First-principles data

cooperite (PtS) (-0.5% uniaxial deformation along [100]) was studied in PBEsol (remark: without LO-TO splitting), where its highest zone-center phonon equals 478 cm⁻¹.

MoSnSSe3 [P3m1] was studied in rVV10, where its density of states within about 0.2 eV of the Fermi level equals 0.387 states/eV per atom, its shear modulus (Hill average) equals 14.05 GPa, its Young's modulus (Hill average) equals 37.98 GPa, its elastic constant C11 equals 102.7 GPa, its elastic constant C12 equals 31.49 GPa and its elastic constant C13 equals 27.18 GPa.

Na6S2Se [I4/mmm] was studied in HSE06, where its calculated band gap equals 3.24 eV.

Within PBEsol+DMFT, VCo3Se4 [P-43m] is found to have a largest lasting moment of a d shell in the paramagnet of 0.534 μB and a largest instantaneous moment of a d shell of 1.837 μB.

Within PBEsol, Sn5Si7 [Cm] is found to have a formation energy of 0.22 eV per atom.

Within PBEsol, NiGe3Se2Te2 [Cm] (fixed SnGe3Se2Te2 cell) is found to have a lowest optical phonon at the zone centre (negative if imaginary) of 32.62 cm⁻¹.

C [Fd-3m] (+2.4% biaxial strain in the (110) plane) was studied in PBEsol (remark: without LO-TO splitting), where its highest zone-center phonon equals 1290 cm⁻¹. Experiment gives unstrained C (diamond, Fd-3m) a highest zone-centre phonon of 1332 cm⁻¹ (single crystal, T2g, Raman).

YFClI [R3m] was studied in HSE06+D3(BJ), where its bulk modulus equals 36 GPa.

L12 TiCo3 [Pm-3m] (-3.6% biaxial strain in the (111) plane, other dimensions held) was studied in r²SCAN+rVV10 (remark: doubtful), where its magnetic moment equals 0.68 μB per atom.

Within DD-r²SCANH, InGa3P2As2 [R3m] (shear strain of +3.38% between the [0001] and [1-100] directions) is found to have a calculated smallest direct gap of 1.041 eV.

Within PBEsol, MgY2Al [Fm-3m] is found to have a volume of 24.2 Å³ per atom.

Zr2In2N [R-3m] was studied in PBEsol, where its lowest optical phonon at the zone centre (negative if imaginary) equals 53.37 cm⁻¹, its resistivity from phonons at 300 K (in the basal plane) equals 23.64 μΩ cm, its resistivity from phonons at 300 K (along c) equals 49.34 μΩ cm, its electron-phonon coupling constant λ equals 0.422 and its electrons' mean free path at 300 K equals 6.559 nm.